| compound | space group | method | result |
|---|---|---|---|
| B32 LiIn | - | optB88-vdW | ΔH_f -0.28 eV per atom |
| PbFeO(BO3) | Pnma | HSE06+D3 | calculated band gap 3.52 eV |